First-principles data

MACE-MPA-0 (machine-learned potential) gives In₂AlP₂Sb (No. 44) a B0 of 62 GPa.
SevenNet-l3i5 (machine-learned potential) gives Ga-site Ge in Al₃GaO₆ (No. 8) (site fraction 1/4) an energy of substitution of 2.11 eV.
PBE0@PBE gives a (110) slab of beta-carborundum (7.7 Å film with H-terminated surfaces) a calculated band gap Eg of 3.68 eV. When bulk SiC (3C, F-43m) is measured, the band gap is 2.2 eV (bulk).
HSE06@PBE gives MgBe₃O₄ (No. 8) a calculated Eg (direct) of 7.282 eV.
LDA predicts that a neutral vacancy on the N sublattice (site 4 of 4) in In₃GaN₄ (No. 156) (supercell size: 32 atoms) (remark: doubtful) has a net magnetic moment of the simulation cell (spin only) of 0.000 μ_B and a highest spin moment of any atom of 0.000 μ_B.
PBEsol predicts that InGa2As3 (P3m1) has an a-axis lattice constant of 4.114 Å, a c of 10.11 Å, a density of 5.368 g/cc, an average nearest-neighbor distance of 2.488 Å and a shortest interatomic contact of 2.457 Å.
r2SCAN gives a (110) slab of TiTaC₂ (No. 123) (thickness t = 4.4 Å) an average nearest-neighbor distance of 2.137 Å, a height difference between the highest and lowest nuclei in the film of 2.268 Å and a shortest interatomic contact of 2.126 Å.
RPBE predicts that a (110) slab of wolfram (No. 229) (thickness t = 8.9 Å) (remark: doubtful: it includes the strain energy of another functional's geometry) has a surface energy σ of 3.04 J/m^2. In the lab, W (Im-3m) shows a mean surface energy of 2.8 J/m² (solid-vapor surface).
PBE+D3(BJ) gives tetradymite-type Sb2SeTe2 (R-3m) a formation energy per atom of -0.19 eV per atom.
PBE gives a neutral vacancy on the O sublattice (site 3 of 4) in TaNbO₅ (No. 12) (pure-element reservoirs, 28-atom supercell) an E_form of 4.81 eV.
PBEsol gives a (112̄0) slab of indium gallium zinc oxide (No. 160) (thickness t = 6.6 Å) an E_vac − E_CBM of 4.79 eV.
LDA+U gives HfZr₂TiO₈ (No. 21) a cell volume per atom of 13.2 Å³/atom.
LDA predicts that a (100) slab of Ga₂Al₃AsSb₄ (No. 44) (thickness t = 4.3 Å) (remark: doubtful: it includes the strain energy of another functional's geometry) has a surface energy σ of 0.62 J/m^2.
PBE gives a two-dimensional structure of tantalum(IV) selenide (No. 12) (2-layer slab) an electronic DOS in a window of about ±0.2 eV centered on the Fermi energy of 0.466 states/eV per atom.
LAK gives a sheet of Cr2AsPS8 an E_vac − E_CBM of 5.24 eV.
rev-vdW-DF2 predicts that TaSnSe₄ (No. 10) has an electronic DOS in a window of about ±0.4 eV centered on the Fermi energy of 0.378 states/eV per atom.
PET-MAD-S 1.6 (machine-learned potential) predicts that a two-dimensional structure of 1T-titanium(IV) selenide (1-layer) (remark: doubtful: it includes the strain energy of another functional's geometry) has a formation energy per atom of -1.27 eV per atom.
PBEsol predicts that Al-site Pb in T2-MgAl₂C₂ (No. 164) (site fraction 1/12) has an energy of substitution of 5.40 eV.
r2SCAN+rVV10 predicts that the (100) surface of TiO2(B) (C2/m) (11.7 Å film) (remark: doubtful: it includes the strain energy of another functional's geometry) has a surface energy σ of 1.05 J/m^2. In experiments on TiO2 (rutile, P42/mnm), the mean surface energy is 2.2 J/m² (calorimetry).
PBEsol gives a (010) slab of barium selenite (No. 11) (thickness t = 11.3 Å) a calculated band gap Eg of 3.45 eV.
PBE predicts that GaAlO3 (R-3) has an a-axis lattice constant of 4.929 Å, a c of 13.40 Å, a density of 5.114 g/cc, an average nearest-neighbor distance of 1.899 Å and a shortest interatomic contact of 1.890 Å.
SevenNet-l3i5+D3(BJ) (machine-learned potential) predicts that a neutral Bi antisite on the Se site (3-fold site) in BiSbSeTe₂ (No. 1) (pure-element reservoirs, 30-atom supercell) has an E_form of 0.77 eV.
r2SCAN gives a neutral Mo vacancy (site 3 of 3) in TiMoN2 (C2/m) (32-atom cell, from the pure elements) (remark: doubtful: it includes the strain energy of another functional's geometry) an E_form of 1.72 eV.
r2SCAN gives SiGe₇ (No. 146) an electronic DOS in a window of about ±0.4 eV centered on the Fermi energy of 0.082 states/eV per atom and a mixing energy relative to Ge and Si in the R3̄ structure of 8.025 meV atom⁻¹.